Simulation summary

- monoclinic HfO2 [P21/c], Ca on Hf's site next to Si on Hf's site: HSE06 hybrid DFT (remark: the host may rearrange around Ca_Hf–Si_Hf(+1); a lower state of Ca_Hf–Si_Hf(+1) may be missing; shallow levels aren't counted) most positive stable charge state 1 e